Simulation summary

Crystal	System	Theory	Remark	Change in the vacuum level from the unmodified surface, with potentials aligned deep in the slab [eV]
rearranged, initially bare monoclinic HfO2(001) surface at an adsorbed HBr coverage of 8.5 nm⁻²	in-plane supercell area: 1.05 nm2	HSE06//r2SCAN+rVV10	a rebuilt layer, which a real surface needn't reach	0.71